At the DFT (LDA) level, Fe<sub>4</sub>N [Pm-3m, #221] shows an E<sub>form</sub> of -0.21 eV/atom. In experiments on Fe4N (Pm-3m), the formation enthalpy is -10.5 kJ/mol (298 K).
At the DFT-PBE level, NiPdPtRu [Pmmm, #47] shows an E<sub>form</sub> of 0.14 eV/atom.
At the DFT-PBEsol level, Ni5Cd4Ga [P4/m] (remark: doubtful: it includes the strain energy of another functional's geometry) shows an E<sub>form</sub> of -0.06 eV/atom.
According to DFT-PBE, CuCo2S4 [Fd-3m] has an E<sub>form</sub> of -0.42 eV/atom.
At the DFT-PBE level, Sr2HfSnO6 [I4/m] (remark: doubtful: it includes the strain energy of another functional's geometry) shows an E<sub>form</sub> of -2.76 eV/atom.
At the PET-OMAD-S (machine-learned potential) level, C<sub>3</sub>Nb<sub>4</sub>V<sub>2</sub> [C2/m, #12] shows an E<sub>form</sub> of -0.49 eV/atom.
At the DFT-PBE level, B<sub>2</sub>CoFe<sub>4</sub>Si [I4/mcm, #140] shows an E<sub>form</sub> of -0.34 eV/atom.
According to DFT-PBEsol, cubic BiNa<sub>3</sub> has an E<sub>form</sub> of -0.38 eV/atom. As measured, BiNa3 (P63/mmc) has a formation enthalpy of -190.5 kJ/mol.